BiRuAl2O6 (space group R3), on the lattice of BiRuFe2O6 by GGA-PBEsol → net magnetization 0.1 Bohr magnetons per atom